First-principles data

According to r2SCAN+rVV10, AlPoI (P21/c, no. 14) has a density of 5.38 g/cc, an energy relative to the most stable decomposition products of 5 meV atom⁻¹ and a cohesive energy per atom of 3.06 eV atom⁻¹. According to an optimally tuned hybrid (PBE-based), InAcO3 (Pnma, no. 62) has a tuned short-range exact-exchange admixture of 23.3 % and a spatial spread of the Wannier orbital on which the hybrid functional is tuned of 1.51 Å². According to G0W0 with spin-orbit coupling, AlRb3O3 (P21/c, no. 14) has a theoretical band gap Eg of 4.9 eV. At the r2SCAN+U ΔSCF, scaled to measurement level, CaScAlSiO6 (P21/c) shows an estimated lowest 4f→5d absorption energy of Ce³⁺ of 3.69 eV. At the r²SCAN level, PtPd3B2 (P21, no. 4) shows a G-modulus of 47 GPa and a Young's modulus of 132 GPa. At the r²SCAN level, HfPdO4 (P2/c, no. 13) shows a G-modulus of 81 GPa and a Young's modulus of 215 GPa. According to r2SCAN+rVV10, RuP2O6 (C2/c, no. 15) has a density of 4.05 g/cc, an energy relative to the most stable decomposition products of 92 meV atom⁻¹ and a cohesive energy per atom of 5.29 eV atom⁻¹. At the r2SCAN+U level, Cr2TiO5 (Cmcm) shows a density of 4.35 g/cc and an energy relative to the most stable decomposition products of 43 meV atom⁻¹. At the r²SCAN level, Nb3HC2O (P-3m1, no. 164) shows a mean atomic volume of 11 Å3/atom. According to r²SCAN, AlFe2 (P-3m1, no. 164) has a maximum atomic magnetic moment μ_max of 2.71 Bohr magnetons, a μ0M of 1.51 T, an absolute DOS spin polarization at EF of 60 % and an E(lowest non-FM order) − E(FM) of 39.3 meV per magnetic atom. At the r²SCAN level, Pt9Rh3Er4 (Pm-3m, no. 221) (remark: 4f moments left out; the magnetic order is undecided) shows a maximum atomic magnetic moment μ_max of 0.30 Bohr magnetons, a μ0M of 0.06 T, an absolute DOS spin polarization at EF of 8 % and an E(lowest non-FM order) − E(FM) of 4 meV per magnetic atom. At the r2SCAN+D4 level, Mo6HfS14Cl12 (C2/m, no. 12) shows a weighted surface energy of the Wulff shape of 0.24 J m⁻², a percentage area of the main crystallographic form in the equilibrium habit of 32 %, a flatness of the minimum-surface-energy crystal shape of 2.18, an elongation of the equilibrium crystal shape of 1.01, an equilibrium crystal shape (ECS) sphericity Ψ of 0.82 and a formation energy ΔEf for a 5 nm crystallite of -1.016 eV atom⁻¹. At the r2SCAN+rVV10 level, Hf7BiSi7BO32 (Pmm2, no. 25) shows an E_form of -3.3 eV atom⁻¹. At the r²SCAN level, Rh2Zr (Pnma, no. 62) shows a mean atomic volume of 16 Å3/atom. According to r2SCAN+rVV10, the (100) surface plane of GeSi2O6 (Pnma, no. 62) (against: GaAs) has an E_vac − E_VBM (semilocal DFT) of 8.74 eV and a semilocal EA of 3.96 eV. According to r²SCAN, Re3Ge7 (Cmcm, no. 63) has a G-modulus of 109 GPa and a Young's modulus of 268 GPa. According to r²SCAN, the (10-10) surface of Sc2CSe (P63/mmc) (remark: on (10−10), with the saddle 0.35 eV below the gas) has a r2SCAN activation energy for NH3 dissociation from the gas phase of 0.00 eV. At the HSE level, SnSrSi5N8 (Pmn21, no. 31) shows a theoretical Eg^dir of 3.41 eV and a density of 4.18 g/cc. According to r²SCAN, Bi2O3 (P-43n) has a density of 8.74 g/cc, an energy relative to the most stable decomposition products of 133 meV atom⁻¹ and a cohesive energy per atom of 3.77 eV atom⁻¹. When Bi2O3 (P21/c) is measured, the cohesive energy is 3.61 eV per atom (heats of formation). When Bi2O3 (phase not stated) is measured, the density is 9.044 g/cm³ (from fused basic nitrate). According to r2SCAN+rVV10, LuInSe2 (R-3m) has a magnetic moment of 0.0 μB/atom. According to r²SCAN, Zr4LuLa2S10 (C2/m, no. 12) has a density of 5.18 g/cc, an energy relative to the most stable decomposition products of 26 meV atom⁻¹, a cohesive energy per atom of 5.91 eV atom⁻¹ and a DOS(EF) of 0.19 per eV per atom. According to r2SCAN+rVV10, TiO2 (Pm-3m) has a magnetic moment of 0.0 μB/atom. According to r²SCAN, BiTlS2 (Fd-3m, no. 227) has a density of 7.34 g/cc, an energy relative to the most stable decomposition products of 19 meV atom⁻¹ and a cohesive energy per atom of 3.04 eV atom⁻¹. According to r2SCAN+rVV10, the (021) surface plane of SnZnSbP (Cc, no. 9) has a surface energy γ of 0.7 J m⁻².